We ran DFT-r2SCAN on a Te–vacancy defect pair (TeP–VP) in cubic GaP (charge 0, atom: Te with 4 Ga at 2.63 to 2.99 Å, part of the defect) and found that its ground-state partial charge on tellurium from Bader analysis is -0.49 e. When solute Co atoms in HfB2 (P6/mmm, #191) (rich limits set by the pure elements or spontaneous vacancies, ignoring other compounds) is calculated with DFT-r2SCAN (remark: not checked against measurements; may not be converged with the cell's size; this route is in doubt), the equilibrium Ea for interstitial diffusion from the ground-state site, Hf-rich is 7.28 eV and the equilibrium Ea for interstitial diffusion from the ground-state site, B-rich is 7.27 eV. When the N-terminated (111) interface of NaCl-structure TaN with (111)-oriented FCC Ir (listed from the bottom up, matched at 3:4 surface cells, strained by up to 0.5%, each crystal's close-packed rows turned from the last one's by 30°) is calculated with RPBE (remark: the same calculation in r2SCAN missed its lab check; an idealized interface; a layer is distorted or partly rebuilt; counted to the lower form of the bare face), the work of adhesion of Ir on TaN is 3.11 J m⁻². When an O atom (of a hydroxyl; neighbours Zn at 1.91 Å (which has 4 O), Ga at 2.03 Å (5 O); H at 0.974 Å; 0.97 Å from the defect) at interstitial H (charge +1; as a hydroxyl; nearest metals Zn at 2.4 Å, Zn at 2.5 Å, Ga at 2.6 Å, Zn at 2.7 Å and Ga at 3.0 Å) in amorphous GaZnO_x (Ga/Zn = 2/1) is calculated with r2SCAN with a full core hole (remark: such values missed their lab check; a learned potential made the glass; includes a lasting rearrangement of the glass), the O K-edge XANES onset shift (same atom, with defect minus without) is 1.30 eV and the defect-induced shift of the same atom's O K-edge absorption centroid is 0.58 eV. We ran DFT-r2SCAN on a Zn atom (neighbours O at 1.90, 1.90, 1.98 and 2.28 Å; nearest metal Ga at 2.92 Å; 2.72 Å from the defect) at interstitial H (charge +1; as a hydroxyl; nearest metals Ga at 2.4 Å, Zn at 2.5 Å, Zn at 2.5 Å, Zn at 2.7 Å and Zn at 2.7 Å) in amorphous GaZnO_x (Ga/Zn = 1/2) (remark: not checked against measurements; a learned potential made the glass; includes a lasting rearrangement of the glass; without the cell's charged background, about 0.2 eV higher per unit of positive charge; with the core hole its sign may differ) and found that its Zn 1s binding energy shift without final-state effects, relative to the Zn average in the defect-free film is -0.16 eV and its ΔEB(Zn 1s, initial state) with respect to the same site in the defect-free cell is -0.42 eV. When the reaction NH3* + F* → NH2* + HF* on Al/Cu-terminated θ-CuAl2(101) is calculated with optB88-vdW//rev-vdW-DF2 (remark: the same calculation in rev-vdW-DF2 missed its lab check; a lower minimum lies just before the saddle), the activation barrier from reactants adsorbed at infinite separation is 1.36 eV. When an unsupported (111) film with a thickness of 0.46 nm, made of W (Im-3m, #229) (5 atomic layers, 300 K, current along [1-21]) is calculated with DFT-r2SCAN (remark: not checked against measurements; very sensitive to the Fermi level), the ballistic Landauer conductance per unit width at μ − EF = +0.2 eV is 2.30 G₀/nm. We ran r2SCAN ΔSCF on r2SCAN+rVV10 geometries on a C atom (bonded to O and Co, and to 3 Ru of the surface; one of 3 alike) of intact adsorbed Co(CO)3(NO) on (2×2)-O/Ru(0001) (0.25 ML, hcp hollow) (coverage 0.99 per nm²) (remark: its lab check passed, but had no case like this) and found that its C 1s binding energy (referenced to the Fermi level, calibrated to one measured line) is 285.41 eV. We ran PBEsol on rescaled r2SCAN geometries on an extra Br atom in amorphous TaN (in one cell, at the most stable site, with nearby atoms Ta 2.67, Ta 2.70, N 2.74, Ta 2.88, Ta 2.88, N 2.94, Ta 3.02 Å away, without zero-point energy) (remark: not checked against measurements; a cell of the glass isn't fully settled; a most stable site has a host atom moved to another place, and a lower one may have been missed; a learned potential made the glass) and found that its energy change per atom on dissolving from Br2 gas into the most stable site is 0.80 eV. When an In atom (with a share of the trapped electrons; neighbours O at 2.11, 2.13, 2.14, 2.16 and 2.46 Å; nearest metal In at 2.96 Å; 2.21 Å from the defect) at an O vacancy with one H 2.0 Å away (charge -1; as H on metal; the missing O was bonded to 3 In and 1 Ga; the metals nearest to the vacant site are Ga at 1.8 Å, In at 1.8 Å, In at 2.2 Å, In at 2.4 Å and Ga at 3.8 Å) in amorphous phase of In-Ga-Zn-O with 3:2:1 cation stoichiometry is calculated with DFT-r2SCAN (remark: not checked against measurements; a learned potential made the glass; it may ionize in a larger cell; metals trap two of the electrons, and in HSE06 such forms are almost never as stable as charge +1; without the cell's charged background, about 0.2 eV higher per unit of positive charge; with the core hole its sign may differ), the In 1s binding energy shift without final-state effects, relative to the In average in the defect-free film is 0.14 eV and the ΔEB(In 1s, initial state) with respect to the same site in the defect-free cell is 0.25 eV. We ran rev-vdW-DF2 on cyclic CH2CH2CH2CHCH adsorbed on Al-terminated NiAl(100) and found that its zero-point energy change on adsorption (ΔZPE) is -0.03 eV, its net Bader charge of the adsorbate is -1.43 e, its change in work function due to adsorption of one adsorbate per 1.0 nm² is -0.25 eV and its highest-frequency harmonic mode of the adsorbate is 2976 cm⁻¹. When an O atom (bonded to 2 In and 2 Zn; 2.97 Å from the defect) at an O vacancy holding one H (charge -1; as H on metal; the missing O was bonded to 3 In and 1 Ga; nearest metals In at 2.0 Å, Ga at 2.1 Å, In at 2.2 Å, In at 2.2 Å and Zn at 3.3 Å) in amorphous phase of In-Ga-Zn-O with 3:1:2 cation stoichiometry is calculated with LAK on r2SCAN geometries (remark: such values missed their lab check; a learned potential made the glass; it may ionize in a larger cell; metals trap two of the electrons, and in HSE06 such forms are almost never as stable as charge +1), the oxygen-17 quadrupolar coupling C_Q is 2.23 MHz. We ran DFT-r2SCAN on an extra Ni atom in methyl-doped organosilicate glass (SiCOH) at one CH3 to three Si (charge -1, mean over cells' lowest sites) (remark: the glass is a bond-switching model) and found that its net atomic charge of Ni from Bader analysis is 0.18 e and its total magnetization is 1 Bohr magnetons. When the intermediate in the aqueous cleavage of the Si-O bond of Si(CH3)(OH)2-OSiH3 (a cluster model of a low-k organosilicate) by water (4 further explicit waters, in pure water, associative path; at this point: adduct) is calculated with ωB97M-V/SMD//B3LYP-D4, the Wiberg index of the scissile Si–O bond to the leaving group is 0.48, the intrinsic atomic orbital (IAO) charge on the Si center is 1.77 e and the IAO charge on the leaving O is -1.02 e. We ran DFT-r2SCAN on diffusion of interstitial Cl in CoSi (P213, #198) (at the highest saddle for diffusion in three dimensions, Cl next to 2 Co and 3 Si, host Co displaced off the lattice sites) and found that its shortest chlorine-cobalt distance is 1.99 angstrom, its shortest chlorine-silicon distance is 2.08 angstrom and its Cl offset from the closest perfect-lattice Co position (a vacancy) is 1.25 angstrom. When a Zn atom (bonded to 4 O; 3.18 Å from the defect) at an O vacancy holding one H (charge +1; as H on metal; the missing O was bonded to 2 Ga and 1 Zn; nearest metals Ga at 1.9 Å, Ga at 2.0 Å, Zn at 2.6 Å, Zn at 3.0 Å and Zn at 3.4 Å) in amorphous GaZnO_x (Ga/Zn = 1/5) is calculated with LAK on r2SCAN geometries (remark: such values missed their lab check; a learned potential made the glass), the ⁶⁷Zn quadrupolar coupling constant C_Q is -11.3 MHz.